formula	space group	method	result
TlTmCdCl6	P-31c	r²SCAN+rVV10	DOS effective mass m_d* of the conduction band 0.76 mₑ; effective conduction band density of states (300 K) 1.7e+19 cm⁻³; energy separation to the next conduction band 0.14 eV; effective mass of holes 1.3 mₑ; valence-band density-of-states effective mass 2.5 mₑ; effective density of states for holes at T = 300 K 9.7e+19 cm⁻³
Hf3CuO	Cmcm	r2SCAN	mean Bader basin volume V_Bader of Hf 16.1 Å^3; mean Bader basin volume V_Bader of Cu 20.2 Å^3; mean Bader basin volume V_Bader of O 10.2 Å^3
Hf3Po2	I4/mmm	r²SCAN+rVV10	real permittivity ε′ at 633 nm 9.7; dielectric loss factor ε″ at 633 nm wavelength 10
C8H12N12	P21/c	r²SCAN+rVV10	DOS effective mass m_d* of the conduction band 8.0 mₑ; effective conduction band density of states (300 K) 5.7e+20 cm⁻³; energy separation to the next conduction band 0.00 eV; valence-band density-of-states effective mass 23 mₑ; effective density of states for holes at T = 300 K 2.8e+21 cm⁻³; energy offset between the first and second valence bands 0.00 eV